Computed values

amorphous In-Ga-Zn oxide (In:Ga:Zn = 2:1:1), Ga atom (bonded to 4 O at 1.81 to 1.94 Å), defect-free, quenched sample 3 / r²SCAN (remark: such values missed their lab check; a learned potential made the glass) / ⁷¹Ga quadrupole coupling constant (C_Q) 19.7 MHz / asymmetry η_Q of the quadrupole coupling tensor 0.54
low-density a-InGaZnO4 (ρ = 4.75 g/cm³), Ga atom (bonded to 5 O at 1.83 to 2.21 Å), defect-free, quenched sample 7 / HSE06 on r²SCAN geometries (remark: such values missed their lab check; a learned potential made the glass) / ⁷¹Ga quadrupole coupling constant (C_Q) -28.0 MHz
amorphous Ga2O3, Ga atom (bonded to 5 O at 1.87 to 2.01 Å) (the lower in coupling of 2 such), defect-free, quenched sample 2 / r²SCAN (remark: such values missed their lab check; a learned potential made the glass) / ⁷¹Ga quadrupole coupling constant (C_Q) 20.0 MHz / asymmetry η_Q of the quadrupole coupling tensor 0.23
non-crystalline In–Ga–Zn oxide with [In]:[Ga]:[Zn] = 1:1:2, Ga atom (bonded to 4 O at 1.82 to 1.86 Å), defect-free, quenched sample 2 / HSE06 on r²SCAN geometries (remark: such values missed their lab check; a learned potential made the glass) / ⁷¹Ga quadrupole coupling constant (C_Q) 18.3 MHz
non-crystalline In–Ga–Zn oxide with [In]:[Ga]:[Zn] = 2:2:1, Ga atom (bonded to 4 O; to 5 O without the defect; 3.70 Å from the defect) at interstitial H (charge -1; as H on metal; nearest metals Ga at 1.8 Å, Zn at 1.9 Å, In at 2.0 Å, Ga at 3.3 Å and Zn at 3.7 Å) / LAK on r²SCAN geometries (remark: such values missed their lab check; a learned potential made the glass; usually not the lowest form at this charge) / ⁷¹Ga quadrupole coupling constant (C_Q) -9.9 MHz
non-crystalline In–Ga–Zn oxide with [In]:[Ga]:[Zn] = 1:3:2, Ga atom (bonded to 4 O; 2.43 Å from the defect) at interstitial H (charge -1; as a hydroxyl; nearest metals Ga at 2.4 Å, Zn at 2.5 Å, Zn at 2.5 Å, Zn at 2.7 Å and Ga at 2.7 Å) / r²SCAN (remark: such values missed their lab check; a learned potential made the glass; metals trap two of the electrons, and in HSE06 such forms are almost never as stable as charge +1; includes a lasting rearrangement of the glass) / ⁷¹Ga quadrupole coupling constant (C_Q) 20.3 MHz / asymmetry η_Q of the quadrupole coupling tensor 0.38
In-Ga-O in the amorphous phase (In:Ga at. ratio 1:2), Ga atom (bonded to 6 O at 1.88 to 2.32 Å), defect-free, quenched sample 2 / LAK on r²SCAN geometries (remark: such values missed their lab check; a learned potential made the glass) / ⁷¹Ga quadrupole coupling constant (C_Q) 26.6 MHz
non-crystalline In–Ga–Zn oxide with [In]:[Ga]:[Zn] = 1:2:1, Ga atom (bonded to 5 O; 3.32 Å from the defect) at interstitial H (charge +1; as a hydroxyl; nearest metals Ga at 2.5 Å, Ga at 2.5 Å, In at 2.6 Å, Ga at 2.9 Å and Ga at 3.3 Å) / HSE06 on r²SCAN geometries (remark: such values missed their lab check; a learned potential made the glass) / ⁷¹Ga quadrupole coupling constant (C_Q) 8.7 MHz
Ga-Zn-O in the amorphous phase (Ga:Zn at. ratio 2:1), Ga atom (bonded to 4 O at 1.80 to 1.90 Å), defect-free, quenched sample 1 / LAK on r²SCAN geometries (remark: such values missed their lab check; a learned potential made the glass) / ⁷¹Ga quadrupole coupling constant (C_Q) -22.9 MHz
In-Ga-O in the amorphous phase (In:Ga at. ratio 1:5), Ga atom (bonded to 5 O; 4.00 Å from the defect) at an O vacancy holding one H (charge -1; as H on metal; the missing O was bonded to 3 Ga; nearest metals Ga at 1.6 Å, In at 1.8 Å, Ga at 2.1 Å, Ga at 3.1 Å and Ga at 3.4 Å) / HSE06 on r²SCAN geometries (remark: such values missed their lab check; a learned potential made the glass; metals trap two of the electrons, and in HSE06 such forms are almost never as stable as charge +1; the sign means little, as η is near 1) / ⁷¹Ga quadrupole coupling constant (C_Q) -12.8 MHz
amorphous In-Ga-Zn oxide (In:Ga:Zn = 3:2:1), Ga atom (bonded to 4 O at 1.83 to 1.88 Å), defect-free, quenched sample 1 / LAK on r²SCAN geometries (remark: such values missed their lab check; a learned potential made the glass) / ⁷¹Ga quadrupole coupling constant (C_Q) 17.7 MHz
non-crystalline In–Ga–Zn oxide with [In]:[Ga]:[Zn] = 4:2:3, Ga atom (bonded to 4 O; 2.12 Å from the defect) at an O vacancy (charge +2; the missing O was bonded to 1 Ga and 2 Zn; nearest metals Zn at 2.0 Å, Ga at 2.1 Å, Zn at 2.3 Å, In at 3.5 Å and Ga at 3.6 Å) / r²SCAN (remark: such values missed their lab check; a learned potential made the glass) / ⁷¹Ga quadrupole coupling constant (C_Q) -17.9 MHz / asymmetry η_Q of the quadrupole coupling tensor 0.83